At the LDA+U level, a (001)-oriented surface of Ca$_2$ZnO$_3$ (space group Immm) (14.5 Å thin film) shows a valence band maximum below the vacuum level of 3.4 eV. According to SevenNet-l3i5 (machine-learned potential), a (100)-oriented surface of InAl$_2$As$_2$Sb (space group I$\bar{4}$m2) (6.3 Å thin film) has an E$_{surf}$ of 0.5 J m⁻². At the r²SCAN+D3(BJ) level, a (110)-oriented surface of CrB-type YGe (3.9 Å thin film) shows a mean density of states in a window of roughly ±0.2 eV centred on E$_F$ of 1.099 states/eV per atom. According to DFT (LDA), a slab model of the (10$\bar{1}$0) surface of BaRh$_2$In (around 12 Å in thickness, indices relative to the ordered structure's axes, outermost Rh exchanged for Co) has a mean density of states in a window of roughly ±0.2 eV centred on E$_F$ of 1.226 states/eV per atom, a spin polarisation in the vicinity of the Fermi level of -34.88 % and a maximum local spin moment of 1.184 μB.